Within LDA, Au1 La2 Mn3 Si4 (P-4m2, tetragonal) (+1.5% biaxial strain in the (001) plane) is found to have a lattice parameter along the a axis of 4.115 Å, a lattice parameter c of 9.970 Å, a theoretical density of 7.396 g cm⁻³, an average nearest-neighbor distance of 2.542 Å, a shortest Si–X distance (X in the first shell) of 2.325 Å and a longest center-to-vertex distance in the Si coordination polyhedron of 2.556 Å.
Cd2 Co1 Ga2 (I41/amd, tetragonal) was studied in PBE, where its lattice parameter along the a axis equals 4.309 Å and its lattice parameter c equals 20.12 Å.
Within PBE, ordered Zr0.5Ti0.5PtSi2 (Pm, monoclinic) (-0.75% biaxial strain in the (010) plane) is found to have a lattice parameter along the a axis of 5.217 Å, a b-axis length of 4.087 Å, a lattice parameter c of 5.704 Å, a theoretical density of 8.760 g cm⁻³, an average nearest-neighbor distance of 2.577 Å and a shortest Pt–X distance (X in the first shell) of 2.531 Å.
As8 La4 Mn5 (Amm2, orthorhombic) was studied in PBE, where its lattice parameter along the a axis equals 5.853 Å, its b-axis length equals 5.848 Å and its lattice parameter c equals 20.62 Å.